Calculated properties

MgGa2SiAs4 (space group I-42m)
functional: strained cells' levels (r²SCAN, without spin-orbit coupling)
hole deformation potential: 1.9 eV

Na4Bi3 (space group Immm)
functional: r²SCAN
variation of reflectance R with polarisation at 633 nm: 73 points